crystal; space group; case; theory; remark; ²⁹Si a_iso [MHz]; anisotropic part b of the silicon-29 hyperfine interaction (where A∥ = a + 2b) [MHz]
diamond cubic Si; Fd3̄m, No. 227; complex formed by a substitutional Te atom and a substitutional Al atom (Te_Si–Al_Si), charge 0, spin 1/2, about C3v symmetry, nucleus: Si with 4 Si at 2.35 to 2.36 Å, 5.76 Å from the atom with the most spin, mean of 6 alike; r2SCAN on HSE06 geometries; "the cell is far too small for this state; the isotropic part lacks core polarization"; -20.8; -0.39
3C-CSi; -; Mo dopant on a Si site (Mo_Si), 3C polytype, charge +1, spin 1/2, about D2d symmetry, nucleus: Si with 4 C at 1.88 to 1.89 Å, 5.34 Å from the atom with the most spin, mean of 8 alike; r2SCAN on HSE06 geometries; the isotropic part lacks core polarization; -1.66; -0.10